DFT results

aminated m-HfO2(001) with 3.8 bridging NH2/nm² and 3.8 bridging OH/nm², reaction MoO2Cl2 → MoO2Cl(H)* + Cl* (addition of the surface's O-H to its oxo ligand, with what it took from the surface in brackets, in which further bonds part too), 1.06 nm² supercell, gas pressure 10 Pa
functional: transition-state theory on r2SCAN+rVV10
remark: this method missed its lab check on sticking probabilities; a lower path may exist; the saddle may be that of another motion; the slab has a lower form; with estimated vibrations
log10 of the attempt frequency for reaction from the adsorbed state in s⁻¹ at 250 °C: 13.1
log10 of the rate constant from the adsorbed state in s⁻¹ at 250 °C: 1.2